First-principles data

Crystal & Symmetry & Method & Remark & Result \\
\hline
In$_{0.1875}$Al$_{0.125}$Ga$_{0.6875}$As$_{0.75}$P$_{0.25}$/GaP$_{0.1875}$As$_{0.8125}$ heterojunction grown on GaAs(001) & - & HSE06 + spin-orbit coupling & - & electron barrier from the first layer into the second 0.0368 eV; hole barrier from the first layer into the second -0.0749 eV; computed first layer's gap 1.50 eV; computed second layer's gap 1.46 eV \\
ZrSe$_{3}$/HfNBr bilayer & - & r²SCAN+rVV10 with HSE06 band edges & - & electron barrier from the lower sheet into the upper -0.543 eV \\
Ti$_{3}$Al(10-10) (P6$_{3}$/mmc)/Pb$_{2}$O$_{3}$(10-2) (P2$_{1}$/c) interface & - & r²SCAN+rVV10 & - & shortest distance across 1.79 Å; interface dipole -0.801 eV \\
P63/mmc K3Bi(10-10) on Fm-3m Cs2ZrCl6(111) & - & r²SCAN+rVV10 & - & work of separation 0.223 J/m²; shortest distance across 3.04 Å; interface dipole -0.841 eV \\
SrCa2Au & Pnma & r2SCAN & - & density 4.30 g/cm³; energy above competing phases 21 meV/atom; cohesive energy 2.82 eV/atom \\
MgO(100) (Fm-3m) on Li$_{3}$PO$_{4}$(101) (Pnma) & - & r²SCAN+rVV10 with HSE06 band edges & - & valence offset (film less substrate) 1.48 eV; conduction offset (film less substrate) 0.208 eV \\
BaF$_{2}$(110) (Fm-3m) on InP(110) (F-43m) & - & r²SCAN+rVV10 with HSE06 band edges & - & valence offset (film less substrate) -5.31 eV; conduction offset (film less substrate) 2.14 eV \\
Ni(100) (Fm-3m)/HfS$_{3}$(001) (P2$_{1}$/m) interface, fit 2 & - & r²SCAN+rVV10 & this method failed a lab check: work of separation & work of separation 2.04 J/m² \\
interface between TaSi$_{2}$ and SiGe(110) & - & r²SCAN with HSE06 band edges & - & electron barrier 0.734 eV; hole barrier 0.300 eV \\
Re(10-10) (P6$_{3}$/mmc) on a SrAl$_{4}$O$_{7}$(100) (C2/c) substrate & - & r²SCAN+rVV10 with HSE06 band edges & this method failed a lab check: a barrier's change between two metals on one substrate & electron barrier 1.53 eV; hole barrier 4.06 eV \\
CoB(210) (Pnma)/Al$_{2}$O$_{3}$(100) (C2/m) interface & - & r²SCAN+rVV10 & this method failed a lab check: work of separation & work of separation 0.746 J/m² \\
KF(100) (Fm-3m) on Ga$_{2}$O$_{3}$(100) (C2/m) & - & r²SCAN+rVV10 with HSE06 band edges & - & valence offset (film less substrate) -1.88 eV; conduction offset (film less substrate) 2.35 eV \\
Te(10-10) (P3$_{1}$21)/GeTe(11-20) (R3m) interface & - & r²SCAN+rVV10 & - & work of separation 0.416 J/m²; shortest distance across 3.29 Å; interface dipole -0.423 eV \\
VH$_{2}$(111) (Fm-3m)/Ca$_{2}$Al$_{2}$O$_{5}$(110) (Ima2) interface, fit 2 & - & r²SCAN+rVV10 & - & shortest distance across 1.90 Å; interface dipole 1.14 eV \\
Pnma SrZnO2(001) on P63mc ZnO(0001)A & - & r²SCAN+rVV10 & - & work of separation 2.21 J/m²; shortest distance across 1.92 Å; interface dipole 0.117 eV \\
Mg0.125Cd0.125Zn0.75O/Mg0.25Cd0.125Zn0.625O on ZnO(10−10) & - & HSE06 + spin-orbit coupling & - & electron barrier from the first layer into the second 0.125 eV; computed first layer's gap 2.42 eV; computed second layer's gap 2.72 eV \\